r²SCAN predicts that Ba6Sc2Ga4O15 (P2/c) has a me* (2° from a*) of 0.41 m_0, an effective electron mass in the b direction of 0.65 m_0 and an electron m* at 2° relative to the c axis of 0.84 m_0.

r²SCAN shifted to the HSE06 gap predicts that AgSeO4 (Pnma, #62) has a refractive index for 589 nm light polarised parallel to the a-axis of 3.49, a RI at 589 nm (along b) of 3.85 and a refractive index n in the crystallographic c direction at λ = 589 nm of 2.94.

r²SCAN predicts that Ti3MnB4 (Pmmm, #47) has a manganese electric field gradient (Vzz) of -3.59 ×10²¹ V/m², an asymmetry parameter of the electric field gradient at Mn of 0.67, a magnitude of e²qQ/h at the Mn site of 28.7 MHz and a highest Mn NQR frequency of 8.01 MHz.

r²SCAN gives Sc3TiC2S2 (P3m1, #156) an imaginary dielectric function ε2 (interband only) at 0.5 eV of 3.9, an imaginary dielectric function ε2 (interband only) at 0.75 eV of 6.8, an imaginary dielectric function ε2 (interband only) at 1 eV of 0.64, an imaginary dielectric function ε2 (interband only) at 1.25 eV of 3.5, an imaginary dielectric function ε2 (interband only) at 1.5 eV of 6.4 and an imaginary dielectric function ε2 (interband only) at 2 eV of 10.

HSE06 predicts that Ag6TaNbTe8 (P-4m2) has a theoretical band gap in the presence of spin-orbit coupling of 1.57 eV.

r²SCAN+rVV10 gives BaSe2O5 (C2/c) an electron occupation of the 5p subshell per barium atom of 6.0, an occupied Ba 5p band centre relative to the VBM of -10.59 eV, an electron occupation of the 4p subshell per selenium atom of 2.1, an occupied Se 4p band centre relative to the VBM of -4.79 eV, an electron occupation of the 2p subshell per oxygen atom of 4.9 and an occupied O 2p band centre relative to the VBM of -2.56 eV.

r²SCAN predicts that Ca2Pt3Ge4 (Cmce, #64) has a calcium electric field gradient (Vzz) of -1.56 ×10²¹ V/m², an asymmetry parameter of the electric field gradient at Ca of 0.90, a magnitude of e²qQ/h at the Ca site of 1.53 MHz and a highest Ca NQR frequency of 0.300 MHz.

r²SCAN+rVV10 gives PtSbSe4 (C2/m, #12) a bulk modulus of 40 GPa.